Calculated properties

Calculations on tetragonal AgSbTeSe (space group I-4m2) with LAK (remark: doubtful: it includes the strain energy of another functional's geometry) yield a mixing enthalpy with respect to P4/mmm AgSbTe2 and P4/mmm AgSbSe2 of 16.99 meV/atom.